Calculated properties

When cubic Gd3AlO in Pm-3m is calculated with r²SCAN, the surface energy for the energetically favored orientation and termination is 1.03 J/m² and the work function ϕ of the energetically favoured termination of the easiest-to-form crystal face is 2.81 eV.

We ran r²SCAN on hexagonal Sc5Si3 in P63/mcm (element: Si) and found that its surface energy for the energetically favored orientation and termination is 1.41 J/m² and its silicon share of the lowest-energy facet viewed down the surface normal is 38 %.

When tetragonal CsRh10Al8Te2 in I4/mmm is calculated with r²SCAN, the surface energy for the energetically favored orientation and termination is 0.24 J/m² and the work function ϕ of the energetically favoured termination of the easiest-to-form crystal face is 1.01 eV.

We ran r²SCAN on rhombohedral LuHfN2 in R-3m and found that its surface energy for the energetically favored orientation and termination is 1.55 J/m² and its work function ϕ of the energetically favoured termination of the easiest-to-form crystal face is 1.73 eV.

When tetragonal Sc2CF in I41/amd is calculated with r²SCAN, the surface energy for the energetically favored orientation and termination is 0.71 J/m² and the work function ϕ of the energetically favoured termination of the easiest-to-form crystal face is 2.62 eV.

When orthorhombic SrCoAl4 in Pmma is calculated with r²SCAN, the surface energy for the energetically favored orientation and termination is 0.46 J/m² and the work function ϕ of the energetically favoured termination of the easiest-to-form crystal face is 2.63 eV.

We ran r²SCAN on Y3Si in Pnma (element: Si) and found that its surface energy for the energetically favored orientation and termination is 1.08 J/m², its work function ϕ of the energetically favoured termination of the easiest-to-form crystal face is 3.11 eV and its silicon share of the lowest-energy facet viewed down the surface normal is 10 %.

We ran r²SCAN on hexagonal BaAlSi in P63/mmc and found that its surface energy for the energetically favored orientation and termination is 0.65 J/m².